First-principles data

With PBEsol, we obtain for the (112) surface of Ta3NbSi2 in Cmmm a work function φ of 4.24 eV.